First-principles data

orthorhombic BaIn₂Ga (space group Amm2) | PET-OMAD-S (machine-learned potential) (remark: doubtful: the cell is unstable against strain in DFT) | bulk modulus: 38 GPa
cubic Mn₂CoZn (space group F4̄3m) | PBEsol (remark: doubtful) | lattice constant a: 5.682 Å | density: 8.477 g/cm³ | mean distance to the nearest neighbour: 2.461 Å | shortest distance between two atoms: 2.461 Å
hexagonal EuGaGe (space group P6₃/mmc), neutral gallium monovacancy (V(Ga)), 36-atom supercell | r2SCAN (remark: doubtful) | density of states within about 0.4 eV of the Fermi level: 1.926 states/eV per atom
L10 CoNi (space group P4/mmm) | PBEsol | density: 9.426 g/cm³ | mean distance to the nearest neighbour: 2.423 Å | mean distance from Ni to its 12 nearest neighbours: 2.447 Å | mean distance from Co to its 12 nearest neighbours: 2.447 Å
InGeS₃, zinc at the indium position (Zn(In)) in a sheet, 1/8 substitution | HISS | net spin moment of the cell: 1 μB | largest spin moment on one atom: 0.070 μB
trigonal Hf₃Co₂Ga₄ (space group P3), neutral antisite gallium on the hafnium sublattice (Ga(Hf)), 27-site supercell, all Δμ = 0 relative to the elemental phases | r2SCAN | formation energy: 1.95 eV
monoclinic In₃GaPAs₃(010) surface (space group Cm), 10.5 Å thin film | HSEsol | electron affinity: 3.96 eV
orthorhombic Ti₃Cu₄Al (space group Pmm2), iron at the copper position (Fe(Cu)) (site 3 of 3), 1/16 substitution | r²SCAN+rVV10 | density of states within about 0.4 eV of the Fermi level: 0.673 states/eV per atom | spin polarisation near the Fermi level: -4.63 % | net spin moment of the cell: 2 μB | largest spin moment on one atom: 2.330 μB
rhombohedral Pt₂NiAl₃ (space group R3m), indium at the aluminum position (In(Al)) (site 1 of 3), 1/12 substitution | LAK | density of states within about 0.4 eV of the Fermi level: 0.484 states/eV per atom
tetragonal MnPt₇ (space group I4/mmm), neutral manganese monovacancy (V(Mn)), 32-atom supercell | PBEsol+DMFT | largest lasting moment of a d shell in the paramagnet: 4.154 μB | largest instantaneous moment of a d shell: 4.230 μB
rhombohedral GeBi₂Te₄ (space group R3̄m), rhenium at the bismuth position (Re(Bi)), 1/8 substitution | PET-OMat-S (machine-learned potential) (remark: doubtful: it includes the strain energy of another functional's geometry) | substitution energy: 2.21 eV
rhombohedral BeZn₄Te₅ (space group R3m), bismuth at the zinc position (Bi(Zn)) (site 3 of 4), 1/16 substitution | HSE06 | calculated gap between filled and empty levels: 0.050 eV | largest spin moment on one atom: 0.342 μB